Calculated properties

formula & space group & functional & remark & energy of mixing from SiO2 and HfO2 in the P42/mnm structure [meV/atom] \\
\hline
hafnium silicate & I4$_1$md & MACE-MPA-0 (machine-learned potential) & doubtful: the cell and its end members may not have kept one structure & 150.4 \\